First-principles data

PBEsol with a finer k-mesh on r2SCAN+rVV10 geometries predicts that a shorted metal-ferroelectric-metal structure of Pca2_1 Hf₀.₅Zr₀.₅O₂(001) with Ta-terminated TaN(111) as top and bottom electrodes (8 cation planes thick, ordered alloy, rock-salt TaN strained to fit the film, abrupt single-domain model, polarization counted from cubic fluorite, with 1/2 O added and 1/2 H added for each outermost cation at its top interface) (remark: not checked against measurements; an electrode reconstructed) has an excess energy of the P↑ state over the P↓ state of 0.14 J m⁻².

LDA on r2SCAN+rVV10 geometries gives a shorted capacitor of wurtzite Al0.67Sc0.33N (0001) between Ti-ended TiN(111) electrodes (8 cation planes thick, ordered alloy with zigzag chains of the rarer cation, rock-salt TiN strained to fit the film, single domain, with 1/3 F added for each outermost cation at its top interface) (remark: not checked against measurements; the electrode is strained by up to 5.6%; an interface reacted) an excess energy of the P↑ state over the P↓ state of -0.46 J m⁻².